Calculated properties

| Formula | Symmetry | Case | Functional | Remark | γ_surf [J/m²] |
|---|---|---|---|---|---|
| tetragonal SrCsCl3 | - | (100) surface plane, 11.6-Å-thick slab | MS1 | - | 0.24 |
| vacancy-ordered double perovskite Cs2TeBr6 | Fm-3m | (111) surface plane, 6.3-Å-thick slab | SevenNet-0 (machine-learned potential) | - | 0.02 |
| SnZn2Ag2 | P4/mbm | (100) surface plane, 11.8-Å-thick slab | PET-OMAD-S (machine-learned potential) | - | 0.71 |
| Ga3NiRh2Zr3 | P-62m | (10-10) surface plane, 12.3-Å-thick slab | DFT-r2SCAN | - | 2.08 |
| InPdRhY | F-43m | (110) surface plane, 9.4-Å-thick slab | BLYP | doubtful: it includes the strain energy of another functional's geometry | 0.55 |
| Ir8Cu | I4/mmm | (100) surface, 12.1 Å film | DFT-HSE06 | doubtful: it includes the strain energy of another functional's geometry | 3.20 |
| ZrHf2Sc3N6 | C2/m | (010) surface plane, 4.8-Å-thick slab | DFT-r2SCAN | - | 3.31 |
| AuCs2Br7 | I4/mmm | (100) surface plane, 11.9-Å-thick slab | PET-OMAD-S+D3(BJ) (machine-learned potential) | - | 0.22 |
| Ti3Nb2Ru5 | P2/m | (110) surface, 11.2 Å film | DFT-HSE06 | doubtful: it includes the strain energy of another functional's geometry | 2.81 |
| Al2WTi3C2 | P3m1 | (11-20) surface plane, 7.5-Å-thick slab | DFT-r2SCAN | - | 2.68 |
| ZnRh2B | Cmcm | (110) surface plane, 5.6-Å-thick slab | DFT-HSE06 | doubtful: it includes the strain energy of another functional's geometry | 2.07 |
| Ga5Mn2Ti | I4/mmm | (100) surface plane, 5.7-Å-thick slab | DFT-PBEsol | - | 1.67 |
| TiHf2C2 | C2/m | (001) surface plane, 5.9-Å-thick slab | PET-OMat-S (machine-learned potential) | - | 1.82 |
| Co3B | Pnma | (100) surface, 7.6 Å film | DFT-r2SCAN | - | 2.86 |
| Mn2Ag2AsS6 | C2/m | (110) surface, 5.1 Å film | DFT-r2SCAN | not the ground state; doubtful: it includes the strain energy of another functional's geometry | 0.39 |
| AlAu2Ca | Pnma | (100) surface plane, 7.5-Å-thick slab | vdW-DF2 | doubtful: it includes the strain energy of another functional's geometry | 0.77 |